compound, space group, system, functional, remark, substitutional energy [eV]
HgWO4 (mercury tungsten oxide), "C2/c, monoclinic", "F_O (4-fold site), substitution level 1/16", r2SCAN, -, 0.30
Cr23C6, Fm-3m, "Ga substituting for Cr (4-fold site), 1 in 23", PET-OMat-S (machine-learned potential), -, 0.53
La3MnGaS7 (lanthanum manganese gallium sulfide), "P6_3, hexagonal", "As_S (site 1 of 3), substitution level 1/14", SevenNet-0 (machine-learned potential), not the ground state, 2.42
Ti-V-Pt compound TiVPt6, "P4/mmm, tetragonal", "Au_Pt (next to 8 Pt and 4 V), substitution level 1/24", r²SCAN+rVV10, doubtful: it includes the strain energy of another functional's geometry, 0.79
Ga3Al2BAs6, "P1, triclinic", "Hg_Al (site 1 of 2), substitution level 1/4", r²SCAN+rVV10, -, 2.12
SrLa2AlO, P2/m, "N substituting for O, 1 in 6", r²SCAN+D4, -, 2.79
CrSbSe3, Pnma, "Sn substituting for Sb, 1 in 8", PBEsol, -, -0.21
LaVO4 (lanthanum vanadium oxide), "P2_1/c, monoclinic", "Nb_V, substitution level 1/4", PBEsol, -, -0.12
Mn5Si3-type Zr5Si3, P63/mcm, "Zn substituting for Si, 1 in 12", PET-OMat-S (machine-learned potential), -, 1.84
Sr2ZnO3 (strontium zinc oxide), "Immm, orthorhombic", "S_O (next to 1 Zn), substitution level 1/15", HSE06, -, 2.04
Pb4Sn3Se2Te5, "Cm, monoclinic", "Na_Pb (site 4 of 4), substitution level 1/12", HSE06, doubtful: it includes the strain energy of another functional's geometry, -0.68
Au3Ag2Sn2, C2/m, "In substituting for Ag, 1 in 8", N12, doubtful: it includes the strain energy of another functional's geometry, 0.29